DFT results

| Formula | Case | Theory | Remark | Hf-177 isotropic HFCC [MHz] | ¹⁷⁷Hf anisotropic hyperfine parameter b (A∥ = a + 2b) [MHz] |
|---|---|---|---|---|---|
| baddeleyite-type hafnium(IV) oxide | C_O–Ta_Hf, charge -2, spin 1/2, on the O site with 4 Hf at a mean 2.20 Å, about C1 symmetry, nucleus: Hf with 6 O at 2.06 to 2.27 Å and 1 C at 2.19 Å, 3.42 Å from the atom with the most spin | PBEsol on HSE06 geometries | hardly checked against measurements for such a metal; the isotropic part lacks core polarization | 7.26 | -1.07 |